Computed values

formula	space group	case	functional	remark	result
monoclinic Pt₅Rh	C2/m, No. 12	+2.4% [100] uniaxial strain	DFT-PBEsol	-	density of states within about 0.2 eV of the Fermi level 1.846 states/eV per atom; energy relative to the unstrained cell 5.369 meV/atom; uniaxial stress, positive in tension 4.780 GPa
AgTeF6	Fm-3m	-	optB88-vdW	-	density of states within about 0.2 eV of the Fermi level 0.161 states/eV per atom
tetragonal PdLaGeC	P4/nmm, No. 129	-	DFT (r2SCAN)	-	density of states within about 0.2 eV of the Fermi level 0.369 states/eV per atom
tetragonal IrW₂Ta₂	I4/mmm, No. 139	-	MS-B86bl	-	density of states within about 0.2 eV of the Fermi level 0.737 states/eV per atom
BaCdIn3	I-4m2	-2% uniaxial strain along [100]	SG4	-	density of states within about 0.2 eV of the Fermi level 0.317 states/eV per atom
L12 TiNi3	Pm-3m	-	r2SCAN+rVV10	-	density of states within about 0.2 eV of the Fermi level 0.402 states/eV per atom; mean Fermi velocity 2.151 10⁵ m/s
ZnPd2In	Fm-3m	-	BEEF-vdW	-	density of states within about 0.2 eV of the Fermi level 0.374 states/eV per atom; mean Fermi velocity 9.770 10⁵ m/s
cubic Cd₃Nb	Pm-3m, No. 221	-	optPBE-vdW	-	density of states within about 0.2 eV of the Fermi level 0.472 states/eV per atom; mean Fermi velocity 4.396 10⁵ m/s
rhombohedral InCu₂	R3m, No. 160	-	BEEF-vdW	doubtful	density of states within about 0.2 eV of the Fermi level 0.370 states/eV per atom; mean Fermi velocity 8.876 10⁵ m/s
tetragonal Pt₃Hf₂	I4/mmm, No. 139	-	DFT (r2SCAN)	-	density of states within about 0.2 eV of the Fermi level 0.415 states/eV per atom
tetragonal CrV₃	P4/mmm, No. 123	fixed Ta₃Cr cell	r2SCAN+SOC	doubtful	density of states within about 0.2 eV of the Fermi level 1.783 states/eV per atom; largest spin moment on one atom 0.551 μB; largest orbital moment on one atom, in size 0.013 μB
monoclinic Ta₂S₅	C2/m, No. 12	-	DFT (LDA)	-	density of states within about 0.2 eV of the Fermi level 0.041 states/eV per atom
TaSe2	R-3m	-1.5% uniaxial strain along [11-20]	rVV10	-	density of states within about 0.2 eV of the Fermi level 0.567 states/eV per atom; mean Fermi velocity 4.805 10⁵ m/s; energy relative to the unstrained cell 1.834 meV/atom; uniaxial stress, positive in tension -1.716 GPa
hexagonal AlNb₄C₂P	P-6m2, No. 187	-	DFT-PBEsol	-	density of states within about 0.2 eV of the Fermi level 0.368 states/eV per atom; shear modulus (Hill average) 129.9 GPa; Young's modulus (Hill average) 321.2 GPa; elastic constant C11 351.9 GPa; elastic constant C12 98.42 GPa; elastic constant C13 152.9 GPa
V2Mo	I4/mmm	-	LDA (VWN)	-	density of states within about 0.2 eV of the Fermi level 1.182 states/eV per atom; mean Fermi velocity 4.035 10⁵ m/s
anti-rutile dititanium nitride	-	+1.5% [110] uniaxial strain	SCAN	-	density of states within about 0.2 eV of the Fermi level 0.465 states/eV per atom